First-principles data

CdBeSe2 (I-42d) by DFT-r2SCAN -> density 5.23 g/cm³, energy above competing phases 28 meV/atom, cohesive energy 3.31 eV/atom
BiRuTe (P21/c) by r2SCAN+rVV10 -> formation energy -0.23 eV per atom
ScHfSn (P4/nmm) by Meep, on r2SCAN -> wire-grid extinction ratio at 248 nm 32.8 dB, wire-grid transmittance at 248 nm 44 %
Ca2Ge3O8 (C2/m), temperature: 300 by DFT-r2SCAN -> lattice thermal conductivity in its best direction at 300 K by the Boltzmann equation in r2SCAN 9.88 W/(m K), mean lattice thermal conductivity with one isotope of each element at 300 K by the Boltzmann equation in r2SCAN 7.57 W/(m K), share of the heat-carrying phonons' scattering that is by four-phonon collisions at 300 K by the Boltzmann equation in r2SCAN 7.2 %, free path beyond which half of the heat is carried at 300 K by the Boltzmann equation in r2SCAN 42.5 nm, lattice thermal conductivity along a at 300 K by the Boltzmann equation in r2SCAN 7.36 W/(m K), lattice thermal conductivity along b at 300 K by the Boltzmann equation in r2SCAN 6.04 W/(m K)
Al2GeTe (I-42d), temperature: 600, bands: hse06, doping: 19 by Boltzmann transport at a constant relaxation time (r2SCAN's bands fitted to HSE06's, with spin-orbit coupling) -> Seebeck coefficient with 10¹⁹ electrons per cm³ at 600 K from the bands alone -372 μV/K, conductivity mass with 10¹⁹ electrons per cm³ at 600 K 0.40 mₑ, complexity factor with 10¹⁹ electrons per cm³ at 600 K 3.4, peak power factor with electrons at 600 K for 10 fs 25.9 μW/(cm K²), peak power factor with electrons at 600 K for 10 fs along the best axis 30.5 μW/(cm K²), ratio of the best axis's peak power factor with electrons at 600 K to the worst axis's at that doping 1.9
Ga2Al4O9 (P-3c1) by DFT-r2SCAN -> shear modulus 140 GPa, Young's modulus 354 GPa
BiScS3 (P21/m) by r2SCAN+D4 -> net magnetic moment 0.00 μB per atom
Cs6PbSe4 (P63mc) by r2SCAN+rVV10 -> volume 42.8 Å³ per atom
SrLa3Te4 (Cmmm) by DFT-PBEsol -> bulk modulus 55 GPa
Sb4Te3S3 (Pmc21) by HSE06+D3 -> net magnetic moment 0.00 μB per atom
MgCd2S3 (Imm2) by r2SCAN+rVV10 -> density 3.96 g/cm³, energy above competing phases 21 meV/atom, cohesive energy 3.35 eV/atom
Mg6Rh5Au (Cmmm) by anisotropic Eliashberg theory in PBEsol -> superconducting temperature by anisotropic Eliashberg theory 0.0 K